compound & symmetry & case & functional & remark & result \\
\hline
PtCoNi & P3m1 & - & DFT (r2SCAN) & - & electronic DOS in a window of about ±0.2 eV centered on the Fermi energy 0.981 states/eV per atom; spin polarization near EF -66.08 %; Voigt–Reuss–Hill shear modulus 70.55 GPa; Young's modulus (Voigt–Reuss–Hill average) 191.9 GPa; elastic modulus C11 393.0 GPa; elastic modulus C12 191.7 GPa \\
InBP2 & P3m1 & under biaxial strain of +0.75% in the (0001) plane & DFT-PBEsol & - & V/N 17.9 Å³/atom \\
AgAlSiTe4 & I-4 & uniaxial strain ε = +2.4% along [001] & hybrid DFT (HSE06) & - & calculated band gap Eg 1.96 eV \\
Zr2CuAsP & P3m1 & at a pressure of 5 GPa & DFT (r2SCAN) & - & V/N 16.7 Å³/atom \\
silver aluminum sulfide & Ama2 & - & DFT (LDA) & doubtful: it includes the strain energy of another functional's geometry & relative energy E_rel (reference: I-42d ordering) 99.29 meV per atom \\
La2YScO6 & P-6m2 & uniaxial strain ε = -1% along [0001] & PET-OMat-S (machine-learned potential) & - & strain-induced change in total energy 1.773 meV per atom; applied uniaxial stress (σ > 0 for tension) -2.905 GPa \\
Ag7Cu & R-3m & under biaxial strain of -1% in the (0001) plane & PET-OMat-S (machine-learned potential) & - & strain-induced change in total energy 1.596 meV per atom; average in-plane normal stress (+ tensile, − compressive) -1.538 GPa \\
CoRu7 & Fm-3m & - & TASK & - & electronic DOS in a window of about ±0.2 eV centered on the Fermi energy 0.952 states/eV per atom \\